Simulation summary

the bands' velocities (r2SCAN, with PBEsol's spin-orbit correction) run on Cs2Au5In8 (P3m1), spin-orbit: if heavy finished: r2SCAN plasma energy including any spin-orbit correction = 3.56 eV
DFT-PBEsol run on BaAlGe₃ (I4mm) finished: cell volume per atom = 23 Å³/atom
PBEsol, with the gap widened to HSE06's run on AlSiCN (P3m1), carriers: electrons finished: electronic dielectric constant with a scissor shift to the HSE06 band gap = 5.2, total (electronic + ionic) dielectric constant with the gap shifted to that of HSE06 = 9.2
AMSET (on r2SCAN's bands) run on ScWN₃ (R3̄), wavelength: 355, thickness: 2000, diameter: 80, bias: 5, gap: HSE06, bands: semilocal finished: electron mobility (μ_e) in the PD = 47.1 cm²/Vs, μ_p in the photodiode = 32.4 cm²/Vs
r2SCAN+rVV10 run on CuCdPt2O6 (Cmmm) finished: magnetic moment = 0.0 Bohr magnetons per atom
G0W0 with the Bethe-Salpeter equation (from r2SCAN) run on Be₂GeS₄ (I4̄2m) (remark: estimated for the indirect exciton, with the direct one at 4.09 eV) finished: computed optical gap E_opt from G_0W_0 plus the Bethe-Salpeter equation = 3.44 eV
DFT (r2SCAN) run on Pd₃Si₂ (Cmcm) finished: formation energy from the elements = -0.6 eV per atom
r2SCAN+rVV10 with the gap of HSE06, with independent particles run on MgGa₂Te₄ (I4̄) finished: film extinction coefficient at 248 nm = 1.97, real part of the film's complex refractive index at 248 nm = 2.99